First-principles data

[r2SCAN+rVV10] Sr₃Al₂P₄ in C2/c: lattice thermal conductivity along a at 300 K by the Boltzmann equation in r2SCAN = 2.98 W/(m K), lattice thermal conductivity along b at 300 K by the Boltzmann equation in r2SCAN = 3.01 W/(m K), lattice thermal conductivity along c at 300 K by the Boltzmann equation in r2SCAN = 2.42 W/(m K), free path beyond which half of the heat is carried at 300 K by the Boltzmann equation in r2SCAN = 63.0 nm, mean lattice thermal conductivity with one isotope of each element at 300 K by the Boltzmann equation in r2SCAN = 2.81 W/(m K), share of the heat-carrying phonons' scattering that is by four-phonon collisions at 300 K by the Boltzmann equation in r2SCAN = 8.2 %
[r2SCAN+rVV10] Al2CTe in I-42d: lattice thermal conductivity along a at 300 K by the Boltzmann equation in r2SCAN = 20.15 W/(m K), lattice thermal conductivity along b at 300 K by the Boltzmann equation in r2SCAN = 20.15 W/(m K), lattice thermal conductivity along c at 300 K by the Boltzmann equation in r2SCAN = 22.92 W/(m K), free path beyond which half of the heat is carried at 300 K by the Boltzmann equation in r2SCAN = 191.3 nm, mean lattice thermal conductivity with one isotope of each element at 300 K by the Boltzmann equation in r2SCAN = 22.45 W/(m K), share of the heat-carrying phonons' scattering that is by four-phonon collisions at 300 K by the Boltzmann equation in r2SCAN = 3.4 %
[DFT-r2SCAN] Sr₂AlO₃F in P4/nmm: lattice thermal conductivity along a at 300 K by the Boltzmann equation in r2SCAN = 8.55 W/(m K), lattice thermal conductivity along b at 300 K by the Boltzmann equation in r2SCAN = 8.55 W/(m K), lattice thermal conductivity along c at 300 K by the Boltzmann equation in r2SCAN = 2.89 W/(m K), free path beyond which half of the heat is carried at 300 K by the Boltzmann equation in r2SCAN = 20.3 nm, mean lattice thermal conductivity with one isotope of each element at 300 K by the Boltzmann equation in r2SCAN = 6.68 W/(m K), share of the heat-carrying phonons' scattering that is by four-phonon collisions at 300 K by the Boltzmann equation in r2SCAN = 8.6 %
[r2SCAN+rVV10] Mg₃Te₂Se in Cc: lattice thermal conductivity along a at 300 K by the Boltzmann equation in r2SCAN = 8.99 W/(m K), lattice thermal conductivity along b at 300 K by the Boltzmann equation in r2SCAN = 7.85 W/(m K), lattice thermal conductivity along c at 300 K by the Boltzmann equation in r2SCAN = 8.94 W/(m K), free path beyond which half of the heat is carried at 300 K by the Boltzmann equation in r2SCAN = 121.2 nm, mean lattice thermal conductivity with one isotope of each element at 300 K by the Boltzmann equation in r2SCAN = 8.89 W/(m K), share of the heat-carrying phonons' scattering that is by four-phonon collisions at 300 K by the Boltzmann equation in r2SCAN = 15.3 %
[DFT-r2SCAN] α-NaAlH₄: lattice thermal conductivity along a at 300 K by the Boltzmann equation in r2SCAN = 3.10 W/(m K), lattice thermal conductivity along b at 300 K by the Boltzmann equation in r2SCAN = 3.10 W/(m K), lattice thermal conductivity along c at 300 K by the Boltzmann equation in r2SCAN = 2.48 W/(m K), free path beyond which half of the heat is carried at 300 K by the Boltzmann equation in r2SCAN = 6.7 nm, mean lattice thermal conductivity with one isotope of each element at 300 K by the Boltzmann equation in r2SCAN = 2.90 W/(m K), share of the heat-carrying phonons' scattering that is by four-phonon collisions at 300 K by the Boltzmann equation in r2SCAN = 20.0 %
[DFT-r2SCAN] Ga2MoO6 in P42/mnm: lattice thermal conductivity along a at 300 K by the Boltzmann equation in r2SCAN = 4.89 W/(m K), lattice thermal conductivity along b at 300 K by the Boltzmann equation in r2SCAN = 4.89 W/(m K), lattice thermal conductivity along c at 300 K by the Boltzmann equation in r2SCAN = 4.21 W/(m K), free path beyond which half of the heat is carried at 300 K by the Boltzmann equation in r2SCAN = 6.2 nm, mean lattice thermal conductivity with one isotope of each element at 300 K by the Boltzmann equation in r2SCAN = 4.69 W/(m K), share of the heat-carrying phonons' scattering that is by four-phonon collisions at 300 K by the Boltzmann equation in r2SCAN = 11.1 %
[DFT-r2SCAN] Cd₃ZnO₄ in Pmn2₁: lattice thermal conductivity along a at 300 K by the Boltzmann equation in r2SCAN = 6.45 W/(m K), lattice thermal conductivity along b at 300 K by the Boltzmann equation in r2SCAN = 5.62 W/(m K), lattice thermal conductivity along c at 300 K by the Boltzmann equation in r2SCAN = 8.08 W/(m K), free path beyond which half of the heat is carried at 300 K by the Boltzmann equation in r2SCAN = 26.6 nm, mean lattice thermal conductivity with one isotope of each element at 300 K by the Boltzmann equation in r2SCAN = 6.90 W/(m K), share of the heat-carrying phonons' scattering that is by four-phonon collisions at 300 K by the Boltzmann equation in r2SCAN = 16.1 %
[DFT-r2SCAN] Mg₂SnGeP₄ in I-4: lattice thermal conductivity along a at 300 K by the Boltzmann equation in r2SCAN = 17.55 W/(m K), lattice thermal conductivity along b at 300 K by the Boltzmann equation in r2SCAN = 17.55 W/(m K), lattice thermal conductivity along c at 300 K by the Boltzmann equation in r2SCAN = 19.20 W/(m K), free path beyond which half of the heat is carried at 300 K by the Boltzmann equation in r2SCAN = 210.3 nm, mean lattice thermal conductivity with one isotope of each element at 300 K by the Boltzmann equation in r2SCAN = 19.13 W/(m K), share of the heat-carrying phonons' scattering that is by four-phonon collisions at 300 K by the Boltzmann equation in r2SCAN = 6.0 %
[r2SCAN+rVV10] Ca6HfO8 in Fm-3m: lattice thermal conductivity along a at 300 K by the Boltzmann equation in r2SCAN = 8.48 W/(m K), lattice thermal conductivity along b at 300 K by the Boltzmann equation in r2SCAN = 8.48 W/(m K), lattice thermal conductivity along c at 300 K by the Boltzmann equation in r2SCAN = 8.48 W/(m K), free path beyond which half of the heat is carried at 300 K by the Boltzmann equation in r2SCAN = 67.3 nm, mean lattice thermal conductivity with one isotope of each element at 300 K by the Boltzmann equation in r2SCAN = 8.58 W/(m K), share of the heat-carrying phonons' scattering that is by four-phonon collisions at 300 K by the Boltzmann equation in r2SCAN = 3.5 %
[DFT-r2SCAN] 2H-AgAlO₂: lattice thermal conductivity along a at 300 K by the Boltzmann equation in r2SCAN = 44.91 W/(m K), lattice thermal conductivity along b at 300 K by the Boltzmann equation in r2SCAN = 44.91 W/(m K), lattice thermal conductivity along c at 300 K by the Boltzmann equation in r2SCAN = 38.79 W/(m K), free path beyond which half of the heat is carried at 300 K by the Boltzmann equation in r2SCAN = 43.3 nm, mean lattice thermal conductivity with one isotope of each element at 300 K by the Boltzmann equation in r2SCAN = 43.49 W/(m K), share of the heat-carrying phonons' scattering that is by four-phonon collisions at 300 K by the Boltzmann equation in r2SCAN = 12.1 %
[DFT-r2SCAN] Li₃ScO₃ in R-3: lattice thermal conductivity along a at 300 K by the Boltzmann equation in r2SCAN = 8.41 W/(m K), lattice thermal conductivity along b at 300 K by the Boltzmann equation in r2SCAN = 8.41 W/(m K), lattice thermal conductivity along c at 300 K by the Boltzmann equation in r2SCAN = 6.51 W/(m K), free path beyond which half of the heat is carried at 300 K by the Boltzmann equation in r2SCAN = 34.2 nm, mean lattice thermal conductivity with one isotope of each element at 300 K by the Boltzmann equation in r2SCAN = 7.81 W/(m K), share of the heat-carrying phonons' scattering that is by four-phonon collisions at 300 K by the Boltzmann equation in r2SCAN = 3.7 %
[DFT-r2SCAN] defect zinc blende Si₃P₄: lattice thermal conductivity along a at 300 K by the Boltzmann equation in r2SCAN = 38.95 W/(m K), lattice thermal conductivity along b at 300 K by the Boltzmann equation in r2SCAN = 38.95 W/(m K), lattice thermal conductivity along c at 300 K by the Boltzmann equation in r2SCAN = 38.95 W/(m K), free path beyond which half of the heat is carried at 300 K by the Boltzmann equation in r2SCAN = 122.1 nm, mean lattice thermal conductivity with one isotope of each element at 300 K by the Boltzmann equation in r2SCAN = 39.75 W/(m K), share of the heat-carrying phonons' scattering that is by four-phonon collisions at 300 K by the Boltzmann equation in r2SCAN = 4.3 %